orthorhombic HfCaO<sub>3</sub> [#62] was studied in DFT (r2SCAN), where its electron DOS effective mass equals 0.92 m₀, its effective DOS N<sub>c</sub> (T = 300 K) equals 2.2e+19 cm^-3, its E<sub>CB2</sub> − E<sub>CB1</sub> equals 0.10 eV, its hole effective mass m<sub>h</sub>* equals 1.5 m₀, its hole DOS mass m<sub>dh</sub> equals 2.2 m₀ and its effective density of states in the valence band at 300 K equals 8.2e+19 cm^-3.
monoclinic C<sub>16</sub>H<sub>13</sub>ClO<sub>2</sub> [#4] was studied in r2SCAN+rVV10, where its electron DOS effective mass equals 8.2 m₀, its effective DOS N<sub>c</sub> (T = 300 K) equals 5.9e+20 cm^-3, its E<sub>CB2</sub> − E<sub>CB1</sub> equals 0.00 eV, its hole effective mass m<sub>h</sub>* equals 3.8 m₀, its hole DOS mass m<sub>dh</sub> equals 6.3 m₀ and its effective density of states in the valence band at 300 K equals 4e+20 cm^-3.
rhombohedral Fe<sub>2</sub>LiCs<sub>5</sub>F<sub>12</sub> [#166] was studied in r2SCAN+U, where its electron DOS effective mass equals 42 m₀, its effective DOS N<sub>c</sub> (T = 300 K) equals 6.9e+21 cm^-3, its energy offset of the next same-spin conduction band equals 0.00 eV, its hole DOS mass m<sub>dh</sub> equals 43 m₀, its effective density of states in the valence band at 300 K equals 7.1e+21 cm^-3 and its valence-band separation E<sub>v1</sub> − E<sub>v2</sub> within the VBM spin channel equals 0.00 eV.
Within r2SCAN+rVV10, orthorhombic Ac<sub>2</sub>LaP<sub>3</sub> [#71] is found to have an electron DOS effective mass of 0.51 m₀, an effective DOS N<sub>c</sub> (T = 300 K) of 9e+18 cm^-3, an E<sub>CB2</sub> − E<sub>CB1</sub> of 0.69 eV, a hole effective mass m<sub>h</sub>* of 0.42 m₀, a hole DOS mass m<sub>dh</sub> of 1.1 m₀ and an effective density of states in the valence band at 300 K of 3e+19 cm^-3.